Computed values

Compound; Case; Theory; Remark; Electric quadrupole interaction constant C_Q(⁶⁷Zn) [MHz]; Asymmetry η_Q of the quadrupole coupling tensor
amorphous InGaZnO4 (cooled at 3 K/ps); "Zn atom (bonded to 4 O; to 5 O without the defect; 3.56 Å from the defect) at an O vacancy holding two H (charge +2; as one H on metal and a hydroxyl; the missing O was bonded to 2 In and 1 Ga; nearest metals Ga at 1.9 Å, In at 2.0 Å, In at 2.3 Å, Ga at 3.3 Å and Zn at 3.6 Å)"; r²SCAN; "such values missed their lab check; a learned potential made the glass"; -25.9; 0.60